Computed values

When random vacancies on the Al sublattice of LiAl (space group Fd3̄m) (6.2 per 100 lattice sites, or 12% of the Al sites) is calculated with r2SCAN on PBEsol geometries (remark: many defects may have changed form on relaxing), the rough proportion of the projected density of states (PDOS) at the Fermi energy due to lithium is 33 % and the rough proportion of the projected density of states (PDOS) at the Fermi energy due to aluminum is 67 %.
We ran r2SCAN+rVV10 on rescaled PBEsol geometries on (0001) cleavage through a layer of interstitial H in Co (space group P6₃/mmc) (19.12 H per nm² or 1 per primitive cell of the plane, neutral cell, cut between atomic planes 1.98 Å apart) (remark: not checked against measurements) and found that its rigid ΔW_sep per H atom (doped minus pure crystal) is -0.49 eV, its ideal cleavage strength (rigid separation, estimated at the opening where the PBEsol stress peaks) is 28.0 GPa and its relative change in peak traction with respect to the pure crystal, estimated at the PBEsol peak opening is -24.4 %.
When the reaction C2H4* + O* → CH2CH* + OH* on Rh(211) is calculated with rev-vdW-DF2 (remark: not checked against measurements), the ΔrE for separately adsorbed species is -0.12 eV.
When RhAl (space group Pm3̄m) is calculated with r2SCAN (remark: not checked against measurements), the Schottky disorder energy per formula unit, well-separated vacancies is 1.69 eV, the formation energy of a well-separated antisite pair is 5.61 eV, the E_f(V_Rh + Rh_i) at infinite separation is 8.28 eV and the E_f(V_Al + Al_i) at infinite separation is 8.79 eV.
When a vacancy–F defect pair (Va_Si–Fᵢ) in zinc-blende SiGe (an ordered alloy, net spin 1 μB at charge 0 and 2 μB at charge -1) is calculated with HISS (remark: the same atoms are lower as another defect; the spin is unsure; such barriers missed their lab check, and real ones can be far lower), the Marcus barrier height for hole trapping at the defect with charge -1 is 0.57 eV.
We ran harmonic transition-state theory on optB88-vdW//rev-vdW-DF2 on Mo(CO)₅* → Mo(CO)₄* + CO* on Si-terminated Mo₃Si(110) (remark: the same calculation in rev-vdW-DF2 missed its lab check on barriers; the saddle is mainly another motion than the bond's breaking) and found that its log10 of the reverse rate constant in s⁻¹ at 300 °C, per site at unit coverages is 1.9.
We ran ωB97M-V//ωB97X-D3(BJ) on gaseous ZrEtCl2 (name: dichloro(ethyl)zirconium) (remark: not checked against measurements; a ground state's spin is unsure) and found that its adiabatic electron affinity (rearranged anion) is 1.00 eV and its vertical detachment energy of the rearranged anion is 1.14 eV.
We ran PBEsol ΔSCF on HSE06 geometries on a Si atom (bonded to 1 F at 1.57 Å and 3 O at 1.60 Å; bonded to the added F; 3.7 Å into the amorphous SiO2 from the interface) at an O dangling bond (backed by one Si) with F in place of the O (charge 0; 3.9 Å into the amorphous SiO2 from the interface) in a stack of Si(001)–SiO₂ interface (remark: atoms' shifts narrowly missed their lab check; one small model of the interface; the frozen core made Si's shifts 12% too large in test molecules; includes this model's interface dipole) and found that its Si 2p XPS chemical shift from the mean binding energy inside the defect-free silicon is 4.01 eV, its silicon 2p chemical shift excluding final-state screening, referred to the average photoemission line inside the Si without the defect is 1.53 eV and its core-hole relaxation contribution to the Si 2p photoelectron binding-energy shift, with zero at the mean line inside the defect-free silicon is 2.48 eV.